Calculated properties

compound, space group, case, method, remark, result
Pb3SnS4, "P4/mmm, #123", "Tl substitutional on Sn, 1/4 substitution", PBEsol, -, calculated energy gap between occupied and unoccupied states 0.000 eV
SnPt2S2TeSe3, -, sheet, r2SCAN, -, nearest-neighbor distance averaged over all atoms 2.488 Å; geometric thickness (center to center of the outermost atoms) 3.050 Å; cell parameter a 6.447 Å; b 6.454 Å; average distance d_avg from Se to the 3 nearest atoms 2.584 Å; average distance d_avg from Te to the 3 nearest atoms 2.728 Å
LuGaO3, "R3c, #161", -, r2SCAN, -, bulk modulus K 162 GPa
TaW3GeSi7, Cm, "neutral Si vacancy (site 6 of 7), 36-atom cell, from the pure elements", PBE, -, formation enthalpy 2.8 eV
LiSbS2, "P2_1/m, #11", -, GW (G0W0 from PBE), "doubtful: the step to a band edge, which was taken from another method's bands, may not hold here", calculated VBM–CBM gap 0.6 eV
sodium chromium disulfide, "R-3m, #166", "Cl substitutional on S, 1-in-14 doping, with -3% equibiaxial strain parallel to (0001)", HSEsol, -, calculated widest DOS gap near the Fermi level EF 1.738 eV; calculated energy gap between occupied and unoccupied states 0.000 eV; net μ_spin per cell 22 μ_B; maximum local spin moment 3.270 μ_B
iridium monosilicide, "P2_13, #198", "neutral antisite Ir on the Si sublattice, Ir-rich case, periodic cell with 32 atoms", LAK, doubtful: it includes the strain energy of another functional's geometry, formation enthalpy 1.8 eV
Pt3Ga7, "Im-3m, #229", "Si substitutional on Ga (4-fold site), 1/28 substitution", r2SCAN+SOC, -, density of electronic states g(E) within roughly 0.4 eV on either side of the Fermi level 0.228 states/eV per atom
In2Ga2STe3, "P3m1, #156", -, SevenNet-l3i5+D3(BJ) (machine-learned potential), -, formation energy from the elements -0.4 eV atom⁻¹
aluminum diboride, "P6/mmm, #191", "(10-11) face, 12.2 Å slab", PBEsol, -, surface energy 1.8 J/m^2
Hf2CS, R-3m, "P substituting for S, 1 in 7", PBE, -, cell parameter a 3.411 Å; c 17.99 Å; average bond length at the dopant site (6 nearest neighbors) 2.649 Å; ΔV_atom/V_atom 0.063 %
tungsten dioxydibromide, "Pmma, #51", -, rev-vdW-DF2, -, cell parameter a 7.544 Å; b 8.547 Å; c 3.878 Å; density ρ 4.989 g/cc; nearest-neighbor distance averaged over all atoms 2.086 Å; average interlayer distance d 8.547 Å